Calculated properties

| Crystal | Symmetry | Functional | Mass density [g/cm3] | Energy above the convex hull of competing phases [meV/atom] | E_coh [eV per atom] |
|---|---|---|---|---|---|
| Ti₂Hg₃O₇ | Cmc2₁, #36 | r2SCAN+rVV10 | 9.29 | 90 | 4.47 |